Computed values

[r2SCAN-D4/SMD//B3LYP-D4 with 12 explicit outer waters] aqueous half-reaction [MoO3Cl2(H2O)]²⁻ + H⁺ + e⁻ ⇌ [MoOCl2(OH)3]²⁻ (remark: the method's mean absolute error on like measurements is 0.30 V): standard redox potential (vs. SHE) = -0.24 V
[PBE0-D3(BJ)/SMD//B3LYP-D4 with no outer waters and a literature proton hydration energy] aqueous half-reaction [GeCl(OH)3] + 2 e⁻ ⇌ [GeOCl(OH)]²⁻ + H2O (remark: the same calculation in ωB97M-V/SMD missed its lab check; the method's mean absolute error on like measurements is 0.38 V): standard redox potential (vs. SHE) = -1.09 V
[r2SCAN-D4/SMD//B3LYP-D4 with no outer waters and a literature proton hydration energy] the aqueous half-reaction [CuF2(H2O)4]⁺ + e⁻ ⇌ [CuF2(H2O)4] (remark: the same calculation in ωB97M-V/SMD missed its lab check; the method's mean absolute error on like measurements is 0.26 V): standard redox potential (vs. SHE) = 1.93 V
[PBE0-D3(BJ)/SMD//B3LYP-D4 with 12 explicit outer waters] aqueous half-reaction [Ti(NH3)(H2O)6]⁴⁺ + e⁻ ⇌ [Ti(NH3)(H2O)5]³⁺ + H2O (remark: the method's mean absolute error on like measurements is 0.19 V): standard redox potential (vs. SHE) = 1.21 V
[LC-ωPBE-D3(BJ)/SMD//B3LYP-D4 with no outer waters] half-cell reaction [MoO3F(H2O)]⁻(aq) + H2O + H⁺(aq) + e⁻ ⇌ [MoOF(OH)3(H2O)]⁻(aq) in water (remark: the same calculation in ωB97M-V/SMD missed its lab check; the method's mean absolute error on like measurements is 0.44 V): standard redox potential (vs. SHE) = 0.16 V
[ωB97M-V/SMD//B3LYP-D4 with no outer waters] aqueous [GeF(OH)5]²⁻ + 2 H⁺ + 2 e⁻ → [GeOF(OH)]²⁻ + 3 H2O (remark: this method missed its lab check; the method's mean absolute error on like measurements is 0.49 V): standard redox potential (vs. SHE) = -0.42 V
[PBE0-D3(BJ)/SMD//B3LYP-D4 with no outer waters] aqueous half-reaction [TeOF4(OH)]⁻ + 2 H⁺ + 2 e⁻ ⇌ [TeF4(OH)]⁻ + H2O (remark: the same calculation in ωB97M-V/SMD missed its lab check; the method's mean absolute error on like measurements is 0.38 V): standard redox potential (vs. SHE) = 1.28 V
[ωB97M-V/SMD//B3LYP-D4 with no outer waters and a literature proton hydration energy] single-electron reduction of the [Mn(NH3)5(H2O)]³⁺ complex to [Mn(NH3)5(H2O)]²⁺ in water (remark: this method missed its lab check; the method's mean absolute error on like measurements is 0.49 V): standard redox potential (vs. SHE) = 1.28 V
[PBE0-D3(BJ)/SMD//B3LYP-D4 with 12 explicit outer waters] single-electron reduction of the [Ce(H3SiO4)(H2O)7]³⁺ complex to [Ce(H3SiO4)(H2O)7]²⁺ in water, ligand, in any protonation state: silicate (remark: the method's mean absolute error on like measurements is 0.19 V): standard redox potential (vs. SHE) = 2.01 V
[DLPNO-CCSD(T)/CBS//B3LYP-D4 plus ωB97M-V/SMD solvation with no outer waters] half-reaction [GeF3(OH)2]⁻(aq) + 2 H⁺(aq) + 2 e⁻ → [GeF3]⁻(aq) + 2 H2O (remark: the same calculation in ωB97M-V/SMD missed its lab check; the method's mean absolute error on like measurements is 0.29 V): standard redox potential (vs. SHE) = -0.01 V
[r2SCAN-D4/SMD//B3LYP-D4 with no outer waters and a literature proton hydration energy] electrode reaction [WOF3(H2O)2](aq) + e⁻ → [WF3(OH)2(H2O)]⁻(aq) (remark: the same calculation in ωB97M-V/SMD missed its lab check; the method's mean absolute error on like measurements is 0.26 V; a species may have a lower form): standard redox potential (vs. SHE) = -1.24 V
[ωB97M-V/SMD//B3LYP-D4 with 12 explicit outer waters] aqueous half-reaction [TiF(OH)4(H2O)]⁻ + e⁻ ⇌ [TiF(OH)4]²⁻ + H2O (remark: the method's mean absolute error on like measurements is 0.19 V): standard redox potential (vs. SHE) = -0.97 V
[r2SCAN-D4/SMD//B3LYP-D4 with 12 explicit outer waters] aqueous half-reaction [As(HPO4)(OH)4]⁻ + 2 e⁻ ⇌ [AsO(PO4)(OH)]³⁻ + 2 H2O, ligand, in any protonation state: phosphate (remark: the method's mean absolute error on like measurements is 0.30 V): standard redox potential (vs. SHE) = 0.11 V
[ωB97M-V/SMD//B3LYP-D4 with no outer waters and a literature proton hydration energy] electrode reaction [Cu(C5H8NO2)(H2O)4]⁺ + e⁻ ⇄ [Cu(C5H8NO2)(H2O)] + 3H2O (aqueous), ligand, in any protonation state: L-prolinate (remark: this method missed its lab check; the method's mean absolute error on like measurements is 0.49 V): standard redox potential (vs. SHE) = 0.28 V
[LC-ωPBE-D3(BJ)/SMD//B3LYP-D4 with no outer waters] aqueous reduction [WOF4(H2O)] + H⁺ + e⁻ → [WF4(OH)(H2O)] (remark: the same calculation in ωB97M-V/SMD missed its lab check; the method's mean absolute error on like measurements is 0.44 V): standard redox potential (vs. SHE) = -0.40 V
[LC-ωPBE-D3(BJ)/SMD//B3LYP-D4 with no outer waters] aqueous half-reaction [WO2F4]²⁻ + H⁺ + e⁻ ⇌ [WOF4(OH)]²⁻ (remark: the same calculation in ωB97M-V/SMD missed its lab check; the method's mean absolute error on like measurements is 0.44 V): standard redox potential (vs. SHE) = -0.34 V
[LC-ωPBE-D3(BJ)/SMD//B3LYP-D4 with no outer waters] aqueous reduction [TiF2(OH)2(H2O)2] + H⁺ + e⁻ → [TiF2(OH)(H2O)3] (remark: the same calculation in ωB97M-V/SMD missed its lab check; the method's mean absolute error on like measurements is 0.44 V): standard redox potential (vs. SHE) = -0.11 V
[ωB97M-V/C-PCM//B3LYP-D4 with no outer waters and a literature proton hydration energy] the aqueous half-reaction [TiCl(OH)4]⁻ + e⁻ ⇌ [TiCl(OH)4]²⁻ (remark: the same calculation in ωB97M-V/SMD missed its lab check): standard redox potential (vs. SHE) = -1.34 V
[PBE0-D3(BJ)/SMD//B3LYP-D4 with 12 explicit outer waters] aqueous reduction [Cu(C10H8N2)(H2O)4]²⁺ + e⁻ → [Cu(C10H8N2)(H2O)2]⁺ + 2 H2O, ligand, in any protonation state: 2,2′-bipyridine (remark: the method's mean absolute error on like measurements is 0.19 V): standard redox potential (vs. SHE) = 0.06 V
[ωB97M-V/SMD//B3LYP-D4 with no outer waters] half-cell reaction [TiF3(OH)2]⁻(aq) + H2O + H⁺(aq) + e⁻ ⇌ [TiF3(OH)(H2O)2]⁻(aq) in water (remark: this method missed its lab check; the method's mean absolute error on like measurements is 0.49 V): standard redox potential (vs. SHE) = -0.38 V
[LC-ωPBE-D3(BJ)/SMD//B3LYP-D4 with no outer waters] half-reaction [GeCl3(OH)2]⁻(aq) + 2 H⁺(aq) + 2 e⁻ → [GeCl3]⁻(aq) + 2 H2O (remark: the same calculation in ωB97M-V/SMD missed its lab check; the method's mean absolute error on like measurements is 0.44 V): standard redox potential (vs. SHE) = 0.01 V
[r2SCAN-D4/SMD//B3LYP-D4 with no outer waters and a literature proton hydration energy] aqueous half-reaction [VOF(OH)2] + H2O + e⁻ ⇌ [VOF(OH)2(H2O)]⁻ (remark: the same calculation in ωB97M-V/SMD missed its lab check; the method's mean absolute error on like measurements is 0.26 V): standard redox potential (vs. SHE) = -0.21 V
[ωB97M-V/C-PCM//B3LYP-D4 with no outer waters] aqueous [Sn(C6H4O2)(OH)4]²⁻ + 2 H⁺ + 2 e⁻ → [Sn(C6H4O2)(OH)2]²⁻ + 2 H2O, ligand, in any protonation state: catecholate (remark: the same calculation in ωB97M-V/SMD missed its lab check): standard redox potential (vs. SHE) = -0.16 V
[ωB97M-V/SMD//B3LYP-D4 with 12 explicit outer waters] the aqueous half-reaction [TiOCl2(H2O)3] + H⁺ + e⁻ ⇌ [TiCl2(OH)(H2O)3] (remark: the method's mean absolute error on like measurements is 0.19 V): standard redox potential (vs. SHE) = 0.29 V